formula & space group & case & theory & remark & result \\
\hline
ScZrRuGa & P4mm & neutral Zr-on-Ga antisite, 32-atom cell & r²SCAN & - & D(E) averaged from about 0.4 eV below to about 0.4 eV above E$_F$ 0.510 states/eV per atom \\
tetragonal FePt$_2$ & I4/mmm & (001) surface, 11.3 Å thick & HSE12s & - & magnetic moment per atom 1.32 Bohr magnetons per atom \\
wolframite-type ZnMoO$_4$ & - & (001) surface, 7.3 Å thick & r²SCAN+rVV10 & - & electron affinity χ 5.27 eV \\
VMo4 & C2/m & (100) surface, 6.3 Å film & GGA-PBEsol & - & calculated electronic band gap 0.00 eV \\
Cu3V2O8 & P21/c & Si substituting for V, 1 in 4 & r²SCAN & not the ground state & ΔE$_{sub}$ 0.95 eV \\
Ir$_2$NiGe$_4$ & - & film with its surfaces parallel to the (001) planes, film thickness ~11 Å, plane indexed on the ordered lattice & HSE & - & calculated electronic band gap 0.00 eV \\
tetragonal Zr$_4$Ru$_5$Ga & P4/mmm & neutral Ga vacancy defect, 40-site supercell & r²SCAN & - & D(E) averaged from about 0.4 eV below to about 0.4 eV above E$_F$ 0.354 states/eV per atom \\
cubic BaMnAl$_3$ & Pm$\bar{3}$m & Ca replacing Ba, 1/8 substitution & r²SCAN+rVV10+SOC & - & ΔE$_{sub}$ 0.05 eV \\